Computed values

[r²SCAN+rVV10] wurtzite Al0.67Sc0.33N(0001) capacitor with short-circuited Pt(111) electrodes, 10 cation planes thick, ordered alloy with zigzag chains of the rarer cation, fcc Pt strained to fit the film, abrupt single-domain model, planes counted from the interface that the polarization points away from (remark: not checked against measurements): layer-projected DOS at the Fermi energy, cation layer 1 = 0.022 per eV per cation, layer-projected DOS at the Fermi energy, cation layer 2 = 0.0027 per eV per cation, layer-projected DOS at the Fermi energy, cation layer 3 = 0.00034 per eV per cation, layer-projected DOS at the Fermi energy, cation layer 4 = 5.3e-05 per eV per cation, layer-projected DOS at the Fermi energy, cation layer 5 = 2e-05 per eV per cation, layer-projected DOS at the Fermi energy, cation layer 6 = 3.7e-05 per eV per cation
[RPA@PBEsol//r²SCAN+rVV10] AlMe3 adsorbed on hydroxylated bixbyite In2O3(111), with 3.4 bridging OH per nm², coverage 0.56 per nm², intact (remark: not checked against measurements; counts from the monomer, though the vapour can be largely dimers; at best metastable, as a reacted form is lower in r2SCAN+rVV10): energy of adsorption, negative when adsorption is favorable = -1.81 eV
[r²SCAN ΔSCF on r²SCAN+rVV10 geometries] hydroxylated (-111) surface of monoclinic HfO2 with 2.3 terminal and 2.3 bridging OH groups per nm², C atom (in C6H17HfN2O; bonded to 3 H and N; one of 2 alike) of the adsorbed product of the step O-Hf(NEtMe)3* + H2O → O-Hf(NEtMe)2(OH)* + HNEtMe (earlier: Hf(NEtMe)4 binds at O-H and loses NEtMe as HNEtMe), coverage 0.76 per nm² (remark: its lab check passed, but had no case like this; the product may have lower forms): C 1s XPS peak position on a binding-energy scale zeroed at the adsorbate-free surface's vacuum level and calibrated with one measured line = 290.75 eV
[rev-vdW-DF2//r²SCAN+rVV10] amorphous Ta2O5 film surface with an areal OH density of 4.7/nm², reaction O-[C3H9Si]* + Ru(EtCp)2 → O-Ru(EtCp)* + [C3H9Si]EtCp (Ru(EtCp)2 = bis(ethylcyclopentadienyl)ruthenium) at a full inhibitor layer of (dimethylamino)trimethylsilane (bound by SiMe3(NMe2) + H* → SiC3H9* + C2H7N; 3.9 per nm²), less one molecule per cell,, 1.27 nm² cell (remark: not checked against measurements; a higher saddle may lie on the way; from a constrained structure, not a true saddle; one patch of a glass that a learned potential made; the slab has a lower form): apparent activation energy relative to the separated reactants = 2.36 eV
[r²SCAN+rVV10] tetragonal Hf0.5Zr0.5O2 (P42/nmc) whose cation sites are 3.12% Y and 3.12% Ga and whose O sites are 1.56% vacant for charge compensation, stress-free, one quasi-random Hf15Zr15YGaO63 cell (remark: the tetragonal cell is distorted, and is tetragonal only on average): mean Z* of Y = 3.97 e, mean Z* of Hf = 5.24 e, mean Z* of Zr = 5.34 e, mean Z* of Ga = 3.28 e, mean Z* of O = -2.63 e
[scalar-relativistic MP2] an isolated pair of neutral O and Ge atoms, lowest electronic state found, relative to the separate atoms (remark: not checked against measurements): E_int at R = 0.15 Å = 8666.6 eV, E_int at R = 0.2 Å = 4935.1 eV, E_int at R = 0.25 Å = 3123.1 eV, E_int at R = 0.3 Å = 2114.8 eV, E_int at R = 0.35 Å = 1431.8 eV, E_int at R = 0.4 Å = 988.4 eV
[DD-PBE0 on HSE06 geometries] diamond cubic Si in Fd-3m, substitutional Te (Te(Si)), charge +1, spin 1/2, about Td symmetry, nucleus: Si with 4 Si at 2.36 Å, 4.26 Å from the atom with the most spin, mean of 12 alike (remark: probably depends on the cell's size; sensitive to the k-mesh; rough, as it's sensitive to the k-mesh; the isotropic part lacks core polarization): A_iso(²⁹Si) = -5.48 MHz, b(²⁹Si) (A∥ = a + 2b) = -0.07 MHz
[ωB97M-V/C-PCM//B3LYP-D4] the aqueous cleavage of the Si-H bond of Si(OH)-H on an edge of a ten-atom cage cut from silicon and capped with H, as on a (100) face (a cluster model of silicon) by F⁻, 3 further explicit waters, etchant at 1 mol/L, associative path (remark: this method missed its lab check): Gibbs free energy barrier at 25 °C (largest rise from the reactants or any preceding minimum) = 80.0 kJ/mol, common logarithm of the transition-state theory (TST) rate per bond per second in 1 molar etchant at 25 °C = -1.2
[RPBE on r²SCAN geometries] Cu in Fm-3m, substitutional Zn on the Cu site at the (111) extrinsic stacking fault (remark: not checked against measurements): segregation energy at the site closest to the fault plane (negative = bound) = -0.015 eV, ΔE_seg (most favorable site near the fault, negative = segregation favored) = -0.020 eV
[r2SCAN] polar orthorhombic (Pca21) ZrO2 with Te on 12.5% of the cation sites, stress-free, one quasi-random Zr28Te4O64 cell, lowest unconstrained path found for polarization reversal in 32 formula units (remark: not checked against measurements): energy barrier for polarization reversal = 53.3 meV per formula unit
[ωB97X-D3(BJ)] gaseous NiOBr⁺, triplet, rearranged, cation of: bromooxonickel: stockholder (Hirshfeld) charge on Ni = 0.75 e, stockholder (Hirshfeld) charge on O = -0.13 e, stockholder (Hirshfeld) charge on Br = 0.38 e, Hirshfeld spin population on the Ni atom = 1.20, Hirshfeld spin population on the O atom = 0.50, Hirshfeld spin population on the Br atom = 0.30
[r2SCAN] Os in P63/mmc, Cd on Os's site at the I2 stacking fault on (0001) (remark: this method missed its lab check; the reference site may not be converged): Δγ per 1% of sites (dilute random solution estimate) = -48.1 mJ/m²